Computed values

Formula & Symmetry & Case & Functional & Remark & Result \\
\hline
BaVF$_6$ & R$\bar{3}$m & In$_{V}$ center, In doping level: 25% & PBEsol & - & net spin moment of the cell 2 μB; largest spin moment on one atom 0.558 μB \\
beta-beryllia & - & Pt$_{Be}$ center, 1 out of 32 & rSCAN & - & net spin moment of the cell 2 μB; largest spin moment on one atom 1.285 μB \\
silver gallium diselenide & P$\bar{4}$m2 & Ag$_{Se}^{0}$ center, 32-atom host supercell & LAK & - & net spin moment of the cell 1 μB; largest spin moment on one atom 0.135 μB \\
LiSc2NbN4 & Fmm2 & neutral Li vacancy, 32-atom cell & r2SCAN & doubtful: the moment doesn't fit the electron count, so bands are partly filled on this k-mesh & net spin moment of the cell 0.625 μB; largest spin moment on one atom 0.236 μB \\
ordered GaSe$_{0.75}$S$_{0.25}$ & C2/m & Se$_{Ga}^{0}$ center (site 4 of 4), 32-atom host supercell & rVV10 & - & net spin moment of the cell 1 μB; largest spin moment on one atom 0.343 μB \\
Ca2GeO4 & Fddd & Sb substituting for Ge, 1 in 6 & AM05 & - & net spin moment of the cell 0.974 μB; largest spin moment on one atom 0.212 μB \\
Mg2InPN4 & Pmn21 & Hg substituting for In, 1 in 8 & r2SCAN+D3(BJ)-ATM & - & net spin moment of the cell 1 μB; largest spin moment on one atom 0.346 μB \\
Y3Sc4N7 & Immm & C substituting for N (site 3 of 4), 1 in 14 & r2SCAN & - & net spin moment of the cell 0.999 μB; largest spin moment on one atom 0.571 μB \\
KTlCl$_2$ & R$\bar{3}$m & H$_{i}^{0}$ center, 28-atom host supercell & r2SCAN & - & net spin moment of the cell 1 μB \\
Ag$_3$NbS$_4$ & P$\bar{4}$3m & Cd$_{Ag}$ center, 1 out of 12 & Hartree-Fock & - & net spin moment of the cell 1 μB; largest spin moment on one atom 0.428 μB \\
lithium hexafluoroantimonate(V) & R$\bar{3}$ & Zn$_{Li}$ center, 1 out of 4 & PBEsol & doubtful & net spin moment of the cell 0.401 μB; largest spin moment on one atom 0.039 μB \\
edgarite (Nb3FeS6) & P6322 & Cr substituting for Fe, 1 in 4 & HSE06 & - & net spin moment of the cell 6.172 μB; largest spin moment on one atom 3.037 μB \\